Simulation summary

Within PBE0-D3(BJ)/SMD//B3LYP-D4, F⁻ attack on a TaO(OH)2-OTaO(OH)2 cluster representing Ta2O5 with Ta–O bond rupture in aqueous medium (explicit solvation by 6 further H2O, 1 mol dm⁻³ etchant, mechanism in which the metal first coordinates the new ligand) (remark: this method missed its lab check; includes the metal's uptake of water; the metal may hold too few waters; forms with a further bridge, which can be much lower, were left out) is found to have a relative Gibbs energy of the pre-reactive complex (25 °C, separated reactants as zero) of -82.6 kJ/mol, a Gibbs free energy change at 25 °C from the separated reactants to transition state 1 (Ta-F bond-forming step) of -67.1 kJ/mol, a Gibbs free energy at 25 °C of intermediate Int1 (after the metal binds a new ligand other than water, before bond cleavage) referenced to the infinitely separated reactants of -107.6 kJ/mol, a Gibbs free energy change from the isolated reactants to the second transition state (hydrogen transfer) at 25 °C of -77.8 kJ/mol, a Gibbs free energy change at 25 °C from the separated reactants to the second intermediate, with the bond intact and a new non-water ligand on the metal center of -89.5 kJ/mol and a G(TS3, Ta-O breaking) − ΣG(isolated reactants) at 25 °C of -63.0 kJ/mol.